DFT results

Crystal & Symmetry & Method & Electron effective mass [m_e] \\
\hline
LiGaCl3Br & No. 1 & PBEsol+D3(BJ) & 0.65 \\